DFT results

Formula	Space group	Theory	Result
MnMg2Tl3Cl9	P-3m1	r2SCAN+U+rVV10	abs(C_Q) for Mn 0.417 MHz; position of the highest-frequency peak in the manganese NQR spectrum 0.125 MHz
C4H14Cl2N2Pd	P21/c	r2SCAN+rVV10	abs(C_Q) for Cl 32.0 MHz; position of the highest-frequency peak in the chlorine NQR spectrum 16.1 MHz
Sr2MnUO6	P21/c	r2SCAN+U	abs(C_Q) for Mn 4.08 MHz; position of the highest-frequency peak in the manganese NQR spectrum 1.12 MHz
Cu2Gd2O2SeS	P4mm	DFT (r2SCAN)	abs(C_Q) for S 3.29 MHz; position of the highest-frequency peak in the sulfur NQR spectrum 1.65 MHz
ZnNa3Rb3F8	R-3m	DFT (r2SCAN)	abs(C_Q) for Na 2.71 MHz; position of the highest-frequency peak in the sodium NQR spectrum 1.36 MHz; electric field gradient V_zz at Zn 1.65 ×10²¹ V/m²; Zn quadrupolar asymmetry parameter η_Q 0.00; abs(C_Q) for Zn 4.88 MHz; position of the highest-frequency peak in the zinc NQR spectrum 1.46 MHz
VAlGa2O6	C2/c	r2SCAN+U	abs(C_Q) for Al 3.30 MHz; position of the highest-frequency peak in the aluminum NQR spectrum 0.939 MHz; electric field gradient V_zz at V -7.10 ×10²¹ V/m²; V quadrupolar asymmetry parameter η_Q 0.49; abs(C_Q) for V 8.93 MHz; position of the highest-frequency peak in the vanadium NQR spectrum 1.87 MHz
InIrTi6	Pm-3	DFT (r2SCAN)	abs(C_Q) for In 8.34 MHz; position of the highest-frequency peak in the indium NQR spectrum 1.39 MHz
MnV2B2	P4/mbm	DFT (r2SCAN)	abs(C_Q) for Mn 23.0 MHz; position of the highest-frequency peak in the manganese NQR spectrum 6.91 MHz; electric field gradient V_zz at B -0.06 ×10²¹ V/m²; B quadrupolar asymmetry parameter η_Q 0.89; abs(C_Q) for B 0.054 MHz; position of the highest-frequency peak in the boron NQR spectrum 0.030 MHz
KMnF4·H2O	C2/c	r2SCAN+U	abs(C_Q) for O 8.04 MHz; position of the highest-frequency peak in the oxygen NQR spectrum 2.22 MHz
NbTaCSe2	P3m1	r2SCAN+rVV10	abs(C_Q) for Nb 21.5 MHz; position of the highest-frequency peak in the niobium NQR spectrum 3.58 MHz; electric field gradient V_zz at C 0.15 ×10²¹ V/m²; C quadrupolar asymmetry parameter η_Q 0.00
C19H15NOS2	P21	r2SCAN+rVV10	abs(C_Q) for N 3.07 MHz; position of the highest-frequency peak in the nitrogen NQR spectrum 2.50 MHz
Al2In3F9	R-3c	DFT (r2SCAN)	abs(C_Q) for Al 1.71 MHz; position of the highest-frequency peak in the aluminum NQR spectrum 0.513 MHz